First-principles data

Task: estimate the PBE+D3(BJ) result for a two-dimensional crystal of indium monosulfide (bilayer, one layer rotated by 180°, S at the hollow site).
Answer: valence band maximum below the vacuum level 6.08 eV

Q: What does r²SCAN give for W2NbTaC2N2 (Pm) ((2+2) SL)?
A: The formation energy is -0.76 eV/atom.

Task: estimate the PET-MAD-S 1.6 (machine-learned potential) result for Mo2NbTaAs4 (Pm) ((1+1) SL).
Answer: mean atomic volume 17.1 Å³ per atom

Task: estimate the PBE result for Zn2Cu2YCeP4 (Pc) ((2+2) SL).
Answer: average distance from Ce to its 12 nearest neighbors 3.117 Å and average distance from Y to its 12 nearest neighbors 3.104 Å

Task: estimate the rev-vdW-DF2 result for a two-dimensional crystal of molybdenum diselenide.
Answer: lattice parameter a 3.299 Å, mean NN distance 2.537 Å and thickness between the outermost atoms 3.353 Å

Q: What does PBE give for Al4Cu2NiCo (P4/mmm) ((2+2) SL) (remark: doubtful)?
A: The magnetic moment is 0.06 μ_B/atom.

Q: What does PBEsol give for a two-dimensional crystal of GeBiSbS4 (180°-twisted bilayer with S directly above non-interfacial S) (remark: doubtful)?
A: The WF is 5.93 eV.

Task: estimate the HSE06@PBE result for chalcopyrite silver gallium selenide.
Answer: theoretical band gap 1.22 eV
Experiment gives it a band gap of 1.81 eV (298 K, direct).